{"formula": "In4GaN5", "sg": "R3m", "xc": "PET-MAD-S 1.6 (machine-learned potential)", "bulk modulus B [GPa]": 145}
{"formula": "La2NiPd3As4", "sg": "C222", "xc": "PBEsol", "bulk modulus B [GPa]": 118}
{"formula": "NbWSSe3", "sg": "P3m1", "xc": "rVV10", "bulk modulus B [GPa]": 51}
{"formula": "BeHg3Te4", "sg": "I-42m", "xc": "PET-OMAD-S (machine-learned potential)", "bulk modulus B [GPa]": 46}
{"formula": "Be4Se3O", "sg": "P-43m", "xc": "PBEsol", "bulk modulus B [GPa]": 98}
{"formula": "Ga5N4P", "sg": "Imm2", "xc": "PBEsol", "bulk modulus B [GPa]": 154}
{"formula": "PtCu2Al", "sg": "I-4m2", "xc": "PBEsol", "bulk modulus B [GPa]": 187}
{"formula": "HfCuAl", "sg": "P-6m2", "xc": "SevenNet-l3i5 (machine-learned potential)", "bulk modulus B [GPa]": 130}
{"formula": "CsTlK2I4", "sg": "P2/m", "xc": "PBEsol", "bulk modulus B [GPa]": 13}
{"formula": "NaLa2NbO6", "sg": "R3", "xc": "MACE-MPA-0 (machine-learned potential)", "bulk modulus B [GPa]": 59}
{"formula": "SnPbSi2O8", "sg": "Cmm2", "xc": "PBEsol", "bulk modulus B [GPa]": 209}
{"formula": "Ni2CuAl", "sg": "Fm-3m", "xc": "MACE-MPA-0 (machine-learned potential)", "bulk modulus B [GPa]": 160}
{"formula": "Sc2GeTe", "sg": "R3m", "xc": "PBEsol", "bulk modulus B [GPa]": 73}
{"formula": "NbRu5", "sg": "Cmmm", "xc": "MACE-MPA-0 (machine-learned potential)", "bulk modulus B [GPa]": 269}
{"formula": "SrMg5Sb4", "sg": "P-3m1", "xc": "PET-OMAD-S (machine-learned potential)", "bulk modulus B [GPa]": 41}
{"formula": "BaSrPtGe", "sg": "R3m", "xc": "MACE-MPA-0 (machine-learned potential)", "bulk modulus B [GPa]": 13}
{"formula": "Zr3In2Al", "sg": "P4/mmm", "xc": "PET-OMat-S (machine-learned potential)", "bulk modulus B [GPa]": 94}
{"formula": "Na2SrGeCl6", "sg": "R3", "xc": "PBEsol", "bulk modulus B [GPa]": 26}
{"formula": "Hg2Mg4S3Se3", "sg": "P3m1", "xc": "SevenNet-0 (machine-learned potential)", "bulk modulus B [GPa]": 47}
{"formula": "Nb2TaVC4", "sg": "R-3m", "xc": "PBEsol", "bulk modulus B [GPa]": 324}
{"formula": "CaLiSb", "sg": "I4/mmm", "xc": "PBEsol", "bulk modulus B [GPa]": 37}
{"formula": "CsAgSe", "sg": "P4/nmm", "xc": "SG4", "bulk modulus B [GPa]": 19}
{"formula": "In3YSb2Se6", "sg": "Cm", "xc": "MACE-MPA-0 (machine-learned potential)", "bulk modulus B [GPa]": 27}
{"formula": "Pt3Te5Se", "sg": "R3", "xc": "rVV10", "bulk modulus B [GPa]": 54}
{"formula": "Pd2SSe", "sg": "P-4m2", "xc": "PBEsol", "bulk modulus B [GPa]": 103}
{"formula": "ZrPtNi4", "sg": "F-43m", "xc": "HSE06", "bulk modulus B [GPa]": 216}
{"formula": "Cs2PdS2", "sg": "Immm", "xc": "PBEsol", "bulk modulus B [GPa]": 34}
{"formula": "FrK3F4", "sg": "Cmmm", "xc": "PBEsol", "bulk modulus B [GPa]": 29}
{"formula": "B19 MoPt", "xc": "r2SCAN", "bulk modulus B [GPa]": 297}
{"formula": "CdSnPAs", "sg": "I212121", "xc": "r2SCAN", "bulk modulus B [GPa]": 60}
{"formula": "YTaAl4", "sg": "F-43m", "xc": "PBEsol", "bulk modulus B [GPa]": 116}
{"formula": "ScPtAs", "sg": "F-43m", "xc": "PET-OMAD-S (machine-learned potential)", "bulk modulus B [GPa]": 121}